Calculated properties

free-standing (110)-cut membrane of rutile-structured SnO₂ (P42/mnm) comprising 6 cationic layers, bare 2×1 supercell of 43 Å² with 2 In substituting for Sn and 1 O vacancy, dopants in cation layer 2 from the surface by PBEsol on r²SCAN+rVV10 geometries (remark: not checked against measurements) => solution energy (taking up bixbyite In2O3 and giving off rutile SnO2) 1.020 eV per In, change on doping in the vacuum-level step (face near the dopants minus far face) -0.02 eV